Calculated properties

We ran DFT-r2SCAN on Zr4Si4Se3S [I4mm] and found that its formation energy is -1.24 eV per atom. We ran DFT-HSE06 on Sr4Cu2N [I4/mmm] (remark: doubtful: it includes the strain energy of another functional's geometry) and found that its formation energy is -0.13 eV per atom. When IrAl6Si2 [P-62m] is calculated with DFT-r2SCAN, the formation energy is -0.27 eV per atom. When RuIrGa2 [P4/mmm] is calculated with DFT-r2SCAN, the formation energy is -0.45 eV per atom. When NbMo3Pd8 [C2/m] is calculated with DFT-PBEsol, the formation energy is -0.23 eV per atom. When Ni4In7Sn [P-43m] is calculated with DFT-r2SCAN, the formation energy is -0.19 eV per atom. When Ga4NAs2Sb [I-4] is calculated with vdW-DF-cx (remark: doubtful: it includes the strain energy of another functional's geometry), the formation energy is -0.20 eV per atom. We ran MACE-MPA-0 (machine-learned potential) on LaHTeSe [Pm] and found that its formation energy is -1.10 eV per atom. We ran MS-PBEl on Cd3BeS2Se2 [R3m] and found that its formation energy is -0.60 eV per atom. When GaAlNP [Pmc21] is calculated with PET-OMAD-S (machine-learned potential), the formation energy is -0.61 eV per atom. We ran MACE-MPA-0 (machine-learned potential) on TiPdIn [Cmcm] and found that its formation energy is -0.43 eV per atom. We ran SevenNet-0 (machine-learned potential) on MgSbO3 [R-3] and found that its formation energy is -1.85 eV per atom.